Computed values

compound, space group, system, theory, density of electronic states g(E) within roughly 0.4 eV on either side of the Fermi level [states/eV per atom]
hexagonal tantalum carbide (TaC), "P-62m, #189", -, GGA-PBEsol, 0.567
Sc2NbVSi4, Pm, 1 + 1 superlattice, GGA-PBE, 0.459